First-principles data

At the DFT-r2SCAN level, ZrNbCu2Sn4 (space group Cm, monoclinic) shows an average volume per atom of 19.3 Å3/atom. According to OFR2, cesium hexafluoroosmate(V) (space group R-3m, rhombohedral) (+1% uniaxial strain along [1-100], other dimensions held) has a magnetic moment per atom of 0.38 μB per atom. At the DFT-r2SCAN level, Mg3Pd4Ga2 (space group P-3m1) (-2.4% biaxial strain in the (0001) plane) shows a density of electronic states g(E) within roughly 0.2 eV on either side of the Fermi level of 0.342 states/eV per atom and an average in-plane normal stress (+ tensile, − compressive) of -6.436 GPa. At the DFT-PBEsol level, BaMoSe3 (space group Pm-3m, cubic) shows a bulk modulus B of 80 GPa.